At the DFT (r2SCAN) level, GaCo3Fe2 in P-3m1 shows an intermediate-to-maximum principal plasma frequency ratio of 1, a solar-weighted absorptance of a planar surface of 40 %, a visible light transmittance of a film 10 nm thick of 20 %, a Q_LSP (−ε′/ε″) at 633 nm of 0.21, a reflectivity at 633 nm of 61 % and a reflectance difference between polarizations at 633 nm of 2 points.

According to at 1064 nm, r2SCAN carried to HSE06's gap by Miller's rule, ordered Hf0.5Zr0.5O2 in P-4m2 has a max. d_SHG (all polarizations parallel, λ = 1064 nm) of 0.92 pm/V, a Kurtz–Perry effective NLO coefficient d_KP at a fundamental wavelength of 1064 nm of 0.67 pm/V and a phase-matched second-harmonic figure of merit d_eff²/n³ at a fundamental wavelength of 1064 nm of 0.06 pm²/V².